Simulation summary

## the reaction Ru(tmm)(CO)3(g) + CH3OH(g) → Ru(s) + CH3C(CH2)CH3(g) + HCHO(g) + 3 CO(g), tmm: trimethylenemethane
CCSD(T) with measured sublimation enthalpies results
ΔH_rxn(298 K): 1.39 eV

## the reaction Mo(PhEt)2(g) + 16 HCOOH(g) → Mo(s) + 32 CO(g) + 26 H2(g), PhEt: ethylbenzene
CCSD(T) with measured sublimation enthalpies results
ΔH_rxn(298 K): 23.20 eV